Calculated properties

According to r2SCAN+rVV10, octafluorocyclobutane adsorbed on α-cristobalite SiO2(101) with 4.9 Si-CH3 per nm² (coverage 0.61 per nm², intact) has a closest nonbonded contact between adsorbate F and surface H of 2.54 Å.